{"compound": "product complex of the gas-phase oxygen transfer NbHCp2 + N2O → NbH(O)Cp2 + N2", "system": "triplet", "method": "ωB97X-D3(BJ)", "N-O distance (bond that the reaction breaks) [Å]": 3.33, "N-O Mayer bond order (bond that the reaction breaks)": 0.00, "Nb-O distance (bond that the reaction forms) [Å]": 2.01, "Nb-O Mayer bond order (bond that the reaction forms)": 0.95}